Simulation summary

Crystal & Symmetry & System & Theory & Result \\
\hline
Al3As2Sb & P3m1 & +0.75% uniaxial strain along [0001] & PBEsol & ΔE vs. the undeformed cell 0.473 meV atom⁻¹; uniaxial tensile stress (negative in compression) 0.835 GPa \\
Fe5Co3 & C2/m & +2.4% biaxial strain in the (001) plane, other dimensions held & MEAM (force field) & ΔE vs. the undeformed cell 18.61 meV atom⁻¹; direction-averaged in-plane stress σip (positive for tension) 10.13 GPa \\
indium gallium phosphide InGaP2 & P3m1 & uniaxial [0001] strain of -1.6% & LDA & ΔE vs. the undeformed cell 2.808 meV atom⁻¹; uniaxial tensile stress (negative in compression) -2.470 GPa \\
barium calcium tungsten sulfide Ba2CaWS6 & I4/m & (100) in-plane biaxial strain of +2% & CHGNet 0.3.0+D3(BJ) (machine-learned potential) & ΔE vs. the undeformed cell 2.739 meV atom⁻¹; direction-averaged in-plane stress σip (positive for tension) 0.863 GPa \\
Al-Au compound Al2Au & I4/mcm & under biaxial strain of +2.25% in the (110) plane, other dimensions fixed & PET-OMAD-S (machine-learned potential) & ΔE vs. the undeformed cell 11.75 meV atom⁻¹; direction-averaged in-plane stress σip (positive for tension) 4.549 GPa \\
Ni5Co3Si3Ge & Pm & under +1.12% shear between [001] and [100] & GFN1-xTB (tight binding) & ΔE vs. the undeformed cell 0.089 meV atom⁻¹; tangential stress 0.267 GPa \\
niobium molybdenum nitride NbMoN2 & P-3m1 & uniaxial strain ∥ [0001]: -4.5%, transverse dimensions constant & PET-OMAD-S (machine-learned potential) & ΔE vs. the undeformed cell 50.37 meV atom⁻¹; uniaxial tensile stress (negative in compression) -36.55 GPa \\
tin lead germanide SnPb2Ge3 & I-4m2 & (001) in-plane biaxial strain of -0.75% & PET-MAD-S 1.6 (machine-learned potential) & ΔE vs. the undeformed cell 0.646 meV atom⁻¹; direction-averaged in-plane stress σip (positive for tension) -0.449 GPa \\
Pb8SeTe7 & C2/m & uniaxial [010] strain of -0.8% & PET-MAD-S 1.6 (machine-learned potential) & ΔE vs. the undeformed cell 0.235 meV atom⁻¹; uniaxial tensile stress (negative in compression) -0.271 GPa \\
famatinite-type Cu3AsSe4 & - & uniaxial strain ∥ [100]: +3%, transverse dimensions constant & PET-MAD-S 1.6 (machine-learned potential) & ΔE vs. the undeformed cell 5.389 meV atom⁻¹; uniaxial tensile stress (negative in compression) 2.573 GPa \\
lead nickel tungsten oxide Pb2NiWO6 & Fm-3m & uniaxial [001] strain of +2% & MACE-MPA-0 (machine-learned potential) & ΔE vs. the undeformed cell 2.401 meV atom⁻¹; uniaxial tensile stress (negative in compression) 2.884 GPa \\
vacancy-ordered double perovskite SnRb2Br6 & Fm-3m & (001) in-plane biaxial strain of -0.75% & CHGNet 0.3.0+D3(BJ) (machine-learned potential) & ΔE vs. the undeformed cell 0.142 meV atom⁻¹; direction-averaged in-plane stress σip (positive for tension) -0.093 GPa \\
monoclinic HfO2 & - & (001) in-plane biaxial strain of +1.5% & PET-OMat-S (machine-learned potential) & ΔE vs. the undeformed cell 6.294 meV atom⁻¹; direction-averaged in-plane stress σip (positive for tension) 5.736 GPa \\
HfZrGe2O8 & I-4 & -1% biaxial strain in the (100) plane & PBE & ΔE vs. the undeformed cell 2.447 meV atom⁻¹; direction-averaged in-plane stress σip (positive for tension) -3.606 GPa \\
Ag & C2/m & (001) in-plane biaxial strain of -2.4% & CHGNet 0.3.0 (machine-learned potential) & ΔE vs. the undeformed cell 3.418 meV atom⁻¹; direction-averaged in-plane stress σip (positive for tension) -1.466 GPa \\
HgCdSTe & P3m1 & (0001) in-plane biaxial strain of +0.8% & PBE & ΔE vs. the undeformed cell 0.849 meV atom⁻¹; direction-averaged in-plane stress σip (positive for tension) 0.531 GPa \\